## 4H-SiC (space group P63mc), Cl on C's site next to vanadium (V, which isn't a vacancy) on Si's site, 4H polytype, charge -1, spin 3/2, on the hexagonal site of C and the hexagonal site of Si, about Cs symmetry, nucleus: C with 4 Si at 1.87 to 1.89 Å, 3.3 Å from the atom with the most spin
r2SCAN on HSE06 geometries results
remark: in a test radical the isotropic part was over 25% off the all-electron value
isotropic ¹³C hyperfine coupling a: 7.90 MHz
axial ¹³C hyperfine coupling b (A∥ = a + 2b): 1.16 MHz

## diamond (carbon), substitutional Li impurity (Li_C), charge +1, spin 1, about C3v symmetry, nucleus: C with 4 C at 1.52 to 1.56 Å and 1 Li at 2.06 Å, 1.52 Å from the atom with the most spin, mean of 3 alike
PBEsol on HSE06 geometries results
remark: may be spin-contaminated
isotropic ¹³C hyperfine coupling a: -4.01 MHz
axial ¹³C hyperfine coupling b (A∥ = a + 2b): 1.26 MHz
net spin on the atom (in its Voronoi cell): 0.012 electrons